| compound | space group | system | functional | result |
|---|---|---|---|---|
| Mo | Im-3m | suspended (111)-oriented film, 1.18 nm in thickness,, 13 atomic layers, with 5.8 F atoms/nm² adsorbed in an ordered layer on the top face | PBEsol on rescaled r2SCAN geometries | Fermi-level DOS normalized per conductor atom 0.657 states/(eV atom) |
| W | Im-3m | randomly placed In atoms on W sites, 3.0 per 100 lattice sites | r2SCAN on PBEsol geometries | density of states at the Fermi level 0.39 states/(eV atom) |
| TiN | Fm-3m | Ta randomly substituted for Ti, 12.0 per 100 lattice sites, or 24% of the Ti sites | LDA on PBEsol geometries | density of states at the Fermi level 0.44 states/(eV atom) |
| Nb | Im-3m | randomly placed interstitial C atoms, 6.0 per 100 lattice sites | PBEsol | density of states at the Fermi level 1.2 states/(eV atom) |